formula & symmetry & case & theory & remark & result \\
\hline
LaLu$_7$Si$_8$O$_{28}$ & P1, triclinic & - & r2SCAN meta-GGA & - & electron effective mass 0.51 electron masses \\
Zr2MoRh & Fm-3m & neutral Mo-on-Zr antisite, 32-atom cell & DFT-LDA & doubtful & density of states within about 0.4 eV of the Fermi level 0.734 states/eV per atom \\
Ca8Mg2Rh & - & (001) film, about 13 Å thick (on the ordered crystal's own axes) & r2SCAN meta-GGA & - & density of states within about 0.2 eV of the Fermi level 0.936 states/eV per atom \\
fergusonite yttrium orthoniobate & C2/c, monoclinic & La$_{\mathrm{Y}}$, substituted fraction x = 1/8 & MACE-MPA-0+D3(BJ) (machine-learned potential) & - & substitution energy 0.15 eV \\
Ti$_6$In$_2$N & Fm-3m, cubic & - & PBEsol+DMFT & - & largest lasting moment of a d shell in the paramagnet 0.320 μB; largest instantaneous moment of a d shell 1.659 μB; mass enhancement of the quasiparticles 1.371 \\
HfNbMo2N4 & P3m1 & Ta substituting for Nb, 1 in 4 & DFT (PBEsol) & - & density of states within about 0.4 eV of the Fermi level 0.479 states/eV per atom \\
MnCr2O8 & P-3 & sheet, 1 layer & rVV10 & - & electron effective mass 1.60 electron masses \\
B1 cerium monoantimonide & - & (110) surface, 13.3 Å thick film & DFT (PBEsol) & - & density of states within about 0.2 eV of the Fermi level 4.554 states/eV per atom; spin polarisation near the Fermi level 89.19 %; largest spin moment on one atom 0.934 μB \\
Ge$_8$S$_3$Se$_4$Te & Pm, monoclinic & V$_{\mathrm{S}}^{0}$ (site 3 of 3), 32 atoms/cell & r2SCAN+rVV10 & - & mean outward shift of the defect site's first shell of neighbours -0.123 Å; largest shift of a host atom 0.747 Å \\
PdAuSn & I4mm, tetragonal & - & DFT (PBEsol) & - & elastic constant C13 124.5 GPa; elastic constant C33 214.6 GPa; elastic constant C44 22.13 GPa; Poisson's ratio (Hill average) 0.423 \\
Ti2Ru3Ga & P4/mmm & (110) surface, 8.6 Å film & HSE06 hybrid DFT & - & work function 4.52 eV \\
K2CdAsH & P21/m & neutral H vacancy, 30-atom cell & HSE06 hybrid DFT & doubtful: the result may have an error that comes from the set-up or the analysis & largest spin moment on one atom 0.078 μB \\
Cu$_2$Al$_3$ & P-3m1, trigonal & - & LAK & - & density of states within about 0.4 eV of the Fermi level 0.221 states/eV per atom \\
NaO (disodium peroxide) & Cmce, orthorhombic & (110) surface, 10.7 Å thick film & DFT (PBEsol) & - & electron affinity 1.25 eV \\
Zr$_2$CuZn$_6$ & P-3m1, trigonal & (0001) surface, 11.0 Å thick film & BEEF-vdW & doubtful: it includes the strain energy of another functional's geometry & surface energy 1.11 J/m² \\
IrAg$_2$Zn$_8$ & Immm, orthorhombic & - & r2SCAN+SOC & - & computed band gap 0.00 eV \\
CrGaSe$_3$ & P2$_1$/m, monoclinic & two-dimensional crystal, 2 layers thick & PBEsol+DMFT & - & largest lasting moment of a d shell in the paramagnet 3.239 μB; largest instantaneous moment of a d shell 3.439 μB \\
ordered In$_{0.875}$Ga$_{0.125}$As & P2, monoclinic & Sn$_{\mathrm{As}}$ (site 4 of 4), substituted fraction x = 1/16 & HSE06 hybrid DFT & doubtful & substitution energy 1.84 eV \\
TiCuB & Cmcm, orthorhombic & - & DFT-LDA & - & density of states within about 0.2 eV of the Fermi level 0.368 states/eV per atom \\
Heusler VRu$_2$Ga & - & (110) surface, 4.2 Å thick film & DFT (PBEsol) & - & work function 4.80 eV \\
SrYCr$_2$O$_8$ & I-4m2, tetragonal & Mn$_{\mathrm{Cr}}$ (site 2 of 2), substituted fraction x = 1/6 & DFT (PBEsol) & - & density of states within about 0.4 eV of the Fermi level 0.456 states/eV per atom; spin polarisation near the Fermi level 42.00 %; net spin moment of the cell 3.528 μB; largest spin moment on one atom 1.402 μB \\
CaPt2GeSi & P4/nmm & (100) surface, 6.4 Å film & r2SCAN meta-GGA & - & work function 4.13 eV \\
Cs$_2$TlVSe$_4$ & I-42m, tetragonal & (100) surface, 4.2 Å thick film & HSE06 hybrid DFT & - & ionization energy 5.50 eV \\
Ba$_2$In & Pnma, orthorhombic & (010) surface, 11.7 Å thick film & DFT-LDA & doubtful: it includes the strain energy of another functional's geometry & surface energy 0.49 J/m² \\
TaIrCu$_4$ & F-43m, cubic & - & HSE06 hybrid DFT & - & computed band gap 0.00 eV \\
ScBi3S6 & P21/m & - & DFT (PBEsol) & - & lattice constant a 11.18 Å; lattice constant b 3.840 Å; lattice constant c 11.33 Å; density 6.083 g/cm³; mean distance to the nearest neighbour 2.650 Å; β of the conventional cell 104.1 ° \\
Ag$_2$Te$_2$Se & P-1, triclinic & H$_{\mathrm{i}}^{0}$, 30-atom cell, chemical potentials of the pure elements & PET-MAD-S 1.6 (machine-learned potential) & - & formation energy 0.58 eV \\
CoPtO$_4$ & I4$_1$md, tetragonal & Cu$_{\mathrm{Co}}$, substituted fraction x = 1/4 & PBEsol+U & - & density of states within about 0.4 eV of the Fermi level 0.560 states/eV per atom; spin polarisation near the Fermi level -0.09 %; net spin moment of the cell 7.813 μB; largest spin moment on one atom 2.479 μB \\
NbW & - & (010) film, about 11 Å thick ({100} on the underlying cubic axes), with Ta for the outermost W & DFT (PBEsol) & - & work function 3.99 eV \\
Fe$_5$B$_2$ & Cmmm, orthorhombic & (100) surface, 7.2 Å thick film & HSE06 hybrid DFT & doubtful: it includes the strain energy of another functional's geometry & surface energy 2.68 J/m² \\
TiRuRhZn & - & (110) film, about 8 Å thick, with Ir for the outermost Rh & HSE06 hybrid DFT & - & work function 4.60 eV \\
TaMo2 & P4/mmm & (110) surface, 6.7 Å film & DFT-LDA & - & computed band gap 0.00 eV \\